BuSH adsorbed on Ru(0001), with a quarter layer of O in hcp hollows (2×2), molecular adsorption, coverage 0.99 nm⁻²; r²SCAN+rVV10; net Bader charge of the adsorbate 0.14 e; change in surface work function due to the adsorbate -1.10 eV
AlMe3 adsorbed on amorphous Al2O3 with 7.2 F per nm², molecular adsorption, coverage 0.90 nm⁻²; r²SCAN+rVV10 (remark: partly dissociated, with a bond stretched by over 18%; one small patch, and a learned potential made the glass; the surface is metastable, as it has a lower form; at best metastable, as a reacted form is lower in r2SCAN+rVV10; a bond of the surface opens); net Bader charge of the adsorbate 0.13 e; VL shift upon adsorption -0.80 eV
W(CO)6 on AlN(0001), top Al atoms three-quarters NH2-terminated and one-quarter NH3-terminated, molecular adsorption, coverage 1.00 nm⁻²; r²SCAN+rVV10 (remark: the slab has an unscreened polarization field); net Bader charge of the adsorbate -0.03 e; VL shift upon adsorption 0.28 eV
Ti(cyclo[CCHCHCHCH])Cp adsorbed on Al-terminated Al3Ti(110); rev-vdW-DF2; net Bader charge of the adsorbate -0.65 e; adsorption-induced work function change at a coverage of one adsorbate per 1.87 nm² -0.22 eV; harmonic ν_max of the adsorbate 3159 cm⁻¹
adsorbed SiF on Si-terminated tetragonal WSi2(112); rev-vdW-DF2 (remark: the surface itself rearranges); net Bader charge of the adsorbate -0.10 e; adsorption-induced work function change at a coverage of one adsorbate per 1.24 nm² 0.17 eV; harmonic ν_max of the adsorbate 816 cm⁻¹
SiMe3Cl adsorbed on Si(111), with one CH3 on each top Si atom, molecular adsorption, coverage 0.87 nm⁻²; r²SCAN+rVV10; net Bader charge of the adsorbate 0.00 e; VL shift upon adsorption -0.27 eV
Ti(NH3)Br4(ads) on TiN(100) with N/Ti termination; rev-vdW-DF2; net Bader charge of the adsorbate -0.80 e; adsorption-induced work function change at a coverage of one adsorbate per 1.07 nm² 0.24 eV; harmonic ν_max of the adsorbate 3466 cm⁻¹
adsorbed C2H4 on bare Cu(111), molecular adsorption, coverage 1.14 nm⁻²; r²SCAN+rVV10; net Bader charge of the adsorbate -0.05 e; change in surface work function due to the adsorbate -0.66 eV
tBuNH2 adsorbed on bare cubic TaN(100), distorted, molecular adsorption, coverage 0.65 nm⁻²; r²SCAN+rVV10 (remark: the thin slab distorts; the surface is metastable, as it has a lower form); net Bader charge of the adsorbate 0.02 e; change in surface work function due to the adsorbate -0.68 eV
dimethylamine, (CH3)2NH, on the bare Ti (0001) face, molecular adsorption, coverage 0.84 nm⁻²; r²SCAN+rVV10 (remark: the slab's magnetism is unchecked; the slab's magnetism is probably much exaggerated; some Bader basins are ill defined); net Bader charge of the adsorbate -0.07 e
ZrCl4 on GaN(0001), top Ga atoms three-quarters NH2-terminated and one-quarter NH3-terminated, molecular adsorption, coverage 0.95 nm⁻²; r²SCAN+rVV10 (remark: the slab has an unscreened polarization field); net Bader charge of the adsorbate -0.23 e; VL shift upon adsorption 2.40 eV
OH adsorbed on β-Si3N4(0001) with 6.0 OH and 6.0 NH per nm², molecular adsorption, coverage 0.67 nm⁻²; r²SCAN+rVV10 (remark: a self-trapped state could be lower; the gap nearly closes, so it's sensitive to the cell and method; the surface is metastable, as it has a lower form; at best metastable, as a reacted form is lower in r2SCAN+rVV10); net Bader charge of the adsorbate -0.68 e; VL shift upon adsorption 0.16 eV; absolute Hirshfeld spin moment of the adsorbate 0.00 μB